DFT results

## low-cristobalite SiO$_2$(101) (single-silanol coverage: 4.9 nm⁻²), band of the Si-O stretch of OH bonded to Hf and Si (one mode per cell) at the reacting site after the step O-HfCl3* + H2O2 → O-HfCl2(OOH)* + HCl (earlier: HfCl4 binds at O-H and loses Cl as HCl), 1.6 nm² supercell
rev-vdW-DF2 results
remark: such values missed their lab check in r2SCAN+rVV10; the product may have lower forms; less sure, as it couples to atoms that were held
harm. freq.: 798 1/cm